First-principles data

At the r²SCAN+rVV10 level, TlPb₂S₂Cl [I4/mmm, tetragonal] shows a volume of 28.2 Å³ per atom. At the r²SCAN+rVV10 level, Sr₃Nb₂O₇ [I4/mmm, tetragonal] shows a volume of 13.9 Å³ per atom. At the r2SCAN meta-GGA level, MgSc2Te4 [Fd-3m] shows a volume of 31.7 Å³ per atom. According to r2SCAN meta-GGA, Ba3BiO [Pm-3m] has a volume of 32.3 Å³ per atom.